First-principles data

gas-phase dissociative electron attachment e⁻ + tmeda → (CH3)2NCHCH2N(CH3)2 + H⁻, parent molecule: tetramethylethylenediamine / B2GP-PLYP-D3(BJ)//ωB97X-D3(BJ) (remark: not checked against measurements) / thermodynamic threshold energy at 0 K 3.18 eV
F interstitial defect in a low-density amorphous InGaZnO4 network (5.24 g cm⁻³), at a site where it rests at charge -1 as a fluoride ion, with F bonded to Ga at 2.18 Å, In at 2.20 Å, In at 2.33 Å, Fermi level at the conduction band minimum, against ½F2 / HISS (remark: a learned potential made the glass; not checked against measurements; one site in one model) / energy of formation for charge state -1 -3.40 eV
CH3CH(O)CH2N(CH2)CH2* → CH3CH(O)CH2NCH2* + CH2* on Ni-terminated δ-Ni2Si(100) (lattice parameters b < a < c) / optB88-vdW//rev-vdW-DF2 (remark: the same calculation in rev-vdW-DF2 missed its lab check) / reaction barrier measured from the adsorbed reactant 1.34 eV
gas-phase dissociative ionization e⁻ + Ta(NtBu)H3 → Ta(NtBu)H2⁺ + H + 2 e⁻ / CCSD(T)//ωB97X-D3(BJ) (remark: not checked against measurements) / thermodynamic threshold energy at 0 K 10.34 eV